Computed values

Heusler Cu2TiIn, (111) facet, top layer a half layer of In, then Cu by r2SCAN => tensile surface stress averaged over directions 2.6 N/m
tricobalt nitride (P6322), (0001) facet, top layer a half layer of N, then 3 Co by r2SCAN => work function 5.20 eV